Simulation summary

According to PET-MAD-S 1.6 (machine-learned potential), the (100) surface plane of Tl2ZnF4 (space group I4/mmm, no. 139) (10.3 Å film) has a specific surface energy of 0.37 J m⁻².
According to PBEsol, the (100) surface plane of SrFe2NAs (space group Cmcm, no. 63) (7.7 Å film) has an E_vac − EF of 3.65 eV.